First-principles data

Formula & Symmetry & System & Method & Result \\
\hline
Co3NiSiGe & Pmn21 & - & mTASK & density of states within about 0.4 eV of the Fermi energy 0.519 states/eV per atom; degree of spin polarisation around E$_F$ -34.86 %; largest local spin magnetic moment μ$_{spin}$ 1.286 μB \\
tetragonal MgCdSSe & P4/mmm, no. 123 & - & DFT-PBEsol & density of states within about 0.4 eV of the Fermi energy 0.147 states/eV per atom \\
Ti$_2$AlC MAX phase & P6$_3$/mmc, no. 194 & Ge replacing C, 1 of 8 replaced & HISS & density of states within about 0.4 eV of the Fermi energy 0.291 states/eV per atom \\
Nb2Fe & I4/mcm & Mn substituting for Fe, 1 in 8 & DFT (r2SCAN) & density of states within about 0.4 eV of the Fermi energy 1.119 states/eV per atom \\